Calculated properties

Ru-Pt compound RuPt (#123) | r²SCAN+rVV10 (remark: doubtful) | ΔE_mix vs. Fm3̄m Pt and Fm3̄m Ru: 19.61 meV/atom
Ru-Pt compound RuPt₃ (#221) | DFT-LDA (remark: doubtful) | ΔE_mix vs. Fm3̄m Pt and Fm3̄m Ru: 30.96 meV/atom